{"compound": "diamond cubic Si", "space_group": "Fd-3m", "system": "Ge on Si's site next to a vacancy of Si, charge +1, spin 1/2, about Cs symmetry, nucleus: Si with 3 Si at 2.34 Å, with the most spin", "method": "r2SCAN on HSE06 geometries", "remark": "sensitive to the k-mesh; rough, as it's sensitive to the k-mesh; the isotropic part lacks core polarization", "isotropic HFCC of ²⁹Si [MHz]": -372, "b(²⁹Si) (A∥ = a + 2b) [MHz]": -55.3}